r2SCAN+rVV10 run on Ta(110) surface, no adsorbates or surface termination groups, reaction CCTBA → CO* + C11H10Co2O5* (dissociative adsorption), 1.23 nm² cell finished: TS bond length of the Co–C bond that is cleaved = 2.84 Å, lower bound on the size of the imaginary frequency along the reaction coordinate at the TS = 54 cm-1